Calculated properties

Q: What does r2SCAN+D3(BJ) give for CF₄ (space group C2/c, monoclinic)?
A: The density is 2.312 g/cm³ and the β of the conventional cell is 119.6 °.

Q: What does PBEsol give for HfNiCuAl (space group P-3m1)?
A: The energy of formation is -0.5 eV per atom.

Q: What does PET-MAD-S 1.6 (machine-learned potential) give for Be₃Zn₂CdSe₃Te₃ (space group Cm, monoclinic)?
A: The energy of formation is -0.6 eV per atom.

Q: What does PET-OMat-S (machine-learned potential) give for Cr₂TiTe₂Se₂ (space group Cm, monoclinic) (-1.5% uniaxial strain along [100])?
A: The energy relative to the unstrained cell is 1.069 meV/atom and the uniaxial stress, positive in tension is -1.045 GPa.

Task: estimate the r2SCAN result for Cs₃RbIr₂Cl₂Br₁₀ (space group Pmm2, orthorhombic) (at 8 GPa) (remark: doubtful: the average over energy may be far from the value at the Fermi level itself, and can even change the other way).
Answer: spin polarisation near the Fermi level -39.83 %

Q: What does r2SCAN+rVV10 give for LaClAt2 (space group R3m)?
A: The mean electron mass is 0.94 electron masses.

Task: estimate the r2SCAN result for Hf₆Ga₂C (space group P4/mmm, tetragonal) (on the lattice of Ti6Ga2C).
Answer: elastic constant C33 334.6 GPa, elastic constant C44 126.4 GPa, Poisson's ratio (Hill average) 0.301, longitudinal speed of sound in a polycrystal 5.323 km/s, transverse speed of sound in a polycrystal 2.840 km/s and elastic Debye temperature 381.7 K

Q: What does AM05 give for Na₂InAlSe₄ (space group I4̄, tetragonal)?
A: The energy of formation is -0.9 eV per atom.